Computed values

intermetallic Ba$_{6}$Au$_{3}$In [P2$_{1}$/m, #11] was studied in r2SCAN meta-GGA, where its intraband plasma frequency equals 1.63 eV, its v$_{F}$,rms equals 2.41 ×10⁵ m/s, its figure of merit ρ$_{0λ}$ equals 50.1 ×10⁻¹⁶ Ω m², its plasma frequency along the direction where it is lowest equals 1.27 eV, its ħω_p (max) equals 1.94 eV and its ρ$_{0λ}$ along the best axis equals 38.8 ×10⁻¹⁶ Ω m².
Within HSE06 hybrid DFT, the francium potassium chromium hydride Fr$_{2}$KCrH$_{6}$ [Fm$\bar{3}$m, #225] is found to have a computed bandgap of 4.64 eV.
intermetallic Ti$_{2}$Pt$_{9}$Ga [P4/mmm, #123] was studied in r2SCAN meta-GGA, where its unscreened plasma energy of the conduction electrons equals 2.89 eV, its α$_{s}$ (opaque sample) equals 39 %, its visible light transmittance of a 10 nm film equals 9 %, its hyperbolic bandwidth equals 0.00 eV and its mean imaginary part of the interband dielectric function from 800 to 2500 nm equals 37.
Sc$_{6}$PdAs$_{2}$S$_{3}$ [C2/m, #12] was studied in r2SCAN meta-GGA, where its CIELAB lightness equals 65, its a* equals -2, its CIELAB b* equals 4 and its CIE 1976 a,b chroma equals 4.
intermetallic W$_{8}$Fe [I4/mmm, #139] was studied in r2SCAN meta-GGA, where its minimum W–Fe interatomic distance equals 2.70 angstrom and its d$_{NN}$(W–W) equals 2.71 angstrom.
the barium tin sulfide BaSnS$_{2}$ [Pmn2$_{1}$, #31] was studied in HSE06 hybrid DFT, where its computed E$_{g}$^dir equals 1.38 eV, its bandgap calculated with spin–orbit coupling (SOC) equals 1.35 eV and its computed min. direct gap (incl. SOC) equals 1.35 eV. Measurements on BaSnS2 (monoclinic, P21/c) find a band gap of 2.4 eV.
the potassium lithium osmium bromide KLiOsBr$_{6}$ [P$\bar{3}$1c, #163] was studied in HSE06 hybrid DFT, where its computed E$_{g}$^dir equals 1.44 eV.
Within r2SCAN meta-GGA, intermetallic V$_{2}$WCr$_{3}$ [Cmmm, #65] is found to have a V local moment of -0.97 μB and a W local moment of -0.42 μB.
Within r2SCAN+U, UB$_{4}$O$_{8}$ [C2/c, #15] is found to have an effective density of states for holes at T = 300 K of 9.5e+19 cm⁻³, a splitting between the top valence band and the next same-spin band of 0.31 eV and an energy separation between the spin-up and spin-down valence-band maxima of 1.60 eV.
Within r2SCAN+U, the gold vanadium oxide AuV$_{2}$O$_{6}$ [Ibam, #72] is found to have a V/N of 14.8 Å³/atom.
intermetallic CaAu$_{4}$ZnAl$_{2}$ [R$\bar{3}$m, #166] was studied in r2SCAN meta-GGA, where its hyperbolic bandwidth equals 0.00 eV and its mean imaginary part of the interband dielectric function from 800 to 2500 nm equals 46.
La3Ni2Ga7 [R-3m] was studied in r2SCAN meta-GGA, where its ε″ (interband, 3 eV) equals 15 and its ε″ (interband, 5 eV) equals 8.0.
Rb$_{2}$Tl$_{2}$GeO$_{4}$ [P2$_{1}$/m, #11] was studied in r2SCAN+rVV10, where its mean Bader charge on rubidium atoms equals 0.84 e, its mean Bader charge on thallium atoms equals 0.62 e, its mean Bader charge on germanium atoms equals 2.36 e and its mean Bader charge on oxygen atoms equals -1.32 e.
Within r2SCAN meta-GGA, Na$_{2}$LiB$_{5}$P$_{2}$O$_{14}$ [P2$_{1}$/m, #11] is found to have an E_above_hull of 0.0 meV atom⁻¹, an E$_{coh}$ of 5.92 eV/atom and a ρ$_{calc}$ of 2.30 g/cc. Experimentally, Na2LiB5P2O14 (monoclinic) has a density of 2.309 g/cm³ (single crystal, from X-ray cell).
CeTe$_{2}$Se [Cmcm, #63] was studied in HSE06 hybrid DFT, where its computed bandgap equals 0.00 eV.
Within r2SCAN meta-GGA, Mg3Ni2Sn [Fd-3m] is found to have an intraband plasma frequency of 4.09 eV, a v$_{F}$,rms of 5.13 ×10⁵ m/s and a figure of merit ρ$_{0λ}$ of 15.7 ×10⁻¹⁶ Ω m².
Within r2SCAN meta-GGA, the lanthanum zinc silicide LaZn$_{3}$Si$_{2}$ [C2/m, #12] is found to have a 450 nm reflectance of 54 %, a 550 nm reflectance of 55 %, a 633 nm reflectance of 58 % and a 650 nm reflectance of 58 %.
Ba5Sr2In5 [R-3m] was studied in r2SCAN meta-GGA, where its CIELAB lightness equals 78, its a* equals 1, its CIELAB b* equals 11 and its CIE 1976 a,b chroma equals 11.
intermetallic Ba$_{3}$Cu$_{2}$In$_{9}$ [Immm, #71] was studied in r2SCAN meta-GGA, where its ε$_{1}$ at 633 nm equals -4.5 and its ε″(633 nm) equals 25.
Within r2SCAN shifted to the HSE06 gap, the potassium calcium tungsten oxide K$_{2}$Ca$_{2}$WO$_{6}$ [C2/m, #12] is found to have a zero-frequency electronic refractive index of 1.83, an optical permittivity ε$_{opt}$ of 3.36, a n at 589 nm of 1.87, a long-wavelength Δn of 0.068, a birefringence at a wavelength of 589 nm of 0.073 and an Abbe number (ν$_{d}$) of 29.
Within r2SCAN+U, BiCo2O6 [P-31m] is found to have an E$_{f}$ of -0.98 eV/atom.
Within r2SCAN+rVV10, the thallium mercury iodide Tl$_{2}$HgI$_{8}$ [C2/m, #12] is found to have a principal EFG component V$_{zz}$ at the Tl site of 16.5 ×10²¹ V/m² and a η of the EFG at Tl of 0.44.
La4AgSn8 [Pmm2] was studied in r2SCAN meta-GGA, where its minimum Ag–Sn interatomic distance equals 2.67 angstrom, its d$_{NN}$(Sn–Sn) equals 2.88 angstrom and its minimum La–Sn interatomic distance equals 3.30 angstrom.
La2In2Sn [C2/m] was studied in r2SCAN meta-GGA, where its mean Bader charge on lanthanum atoms equals 1.34 e, its mean Bader charge on indium atoms equals -0.85 e and its mean Bader charge on tin atoms equals -0.97 e.
Within r2SCAN meta-GGA, CsLiRuF6 [P312] is found to have an E_above_hull of 32 meV atom⁻¹, an E$_{coh}$ of 4.10 eV/atom and a ρ$_{calc}$ of 3.71 g/cc.
intermetallic CrFeIr$_{6}$ [P4/mmm, #123] was studied in r2SCAN meta-GGA, where its absolute local spin moment on Cr including SOC equals 2.25 μB, its absolute local spin moment on Fe including SOC equals 3.21 μB, its absolute local spin moment on Ir including SOC equals 0.26 μB and its total spin moment M$_{spin}$ with spin–orbit coupling (SOC) equals 2.30 μB per formula unit.
Within r2SCAN+rVV10, the strontium tin nitride Sr$_{3}$SnN [Cmmm, #65] is found to have a CIELAB lightness of 68, an a* of 0.00, a CIELAB b* of -4 and a CIE 1976 a,b chroma of 4.
Mg$_{4}$Co$_{5}$Te$_{3}$O$_{18}$ [C2/c, #15] was studied in r2SCAN+U, where its hole eff. mass (18° from [10$\bar{1}$]) equals 8.9 mₑ, its hole eff. mass (2° from [101]) equals 12 mₑ and its hole effective mass along [010] equals 27 mₑ.
Within r2SCAN meta-GGA, the radium rhodium fluoride RaRhF$_{5}$ [Immm, #71] is found to have an electron density-of-states effective mass of 2.2 mₑ, a N$_{C}$ (300 K) of 8.2e+19 cm⁻³, an energy difference between the first and second conduction bands of 2.43 eV, a hole effective mass of 11 mₑ, a m$_{h}$* (DOS) of 12 mₑ and an effective density of states for holes at T = 300 K of 1.1e+21 cm⁻³.
the calcium gold fluoride CaAu$_{2}$F$_{12}$ [C2, #5] was studied in r2SCAN+rVV10, where its E$_{f}$ equals -1.69 eV/atom.
Within r2SCAN meta-GGA, Cu$_{2}$GaSeS$_{2}$ [Cc, #9] is found to have a Cu 3d PDOS per atom integrated over occupied states of 9.6, an occupied Cu 3d band center relative to the Fermi level of -2.19 eV, a Ga 4s PDOS per atom integrated over occupied states of 1.0, an occupied Ga 4s band center relative to the Fermi level of -7.93 eV, a Ga 4p PDOS per atom integrated over occupied states of 1.7 and a Se 4p PDOS per atom integrated over occupied states of 4.6.
Ti5Fe4Cu [P4/mmm] was studied in r2SCAN meta-GGA, where its intraband plasma frequency equals 3.58 eV, its v$_{F}$,rms equals 3.40 ×10⁵ m/s, its figure of merit ρ$_{0λ}$ equals 14.7 ×10⁻¹⁶ Ω m², its plasma frequency along the direction where it is lowest equals 2.95 eV, its ħω_p (max) equals 3.86 eV and its ρ$_{0λ}$ along the best axis equals 12.4 ×10⁻¹⁶ Ω m².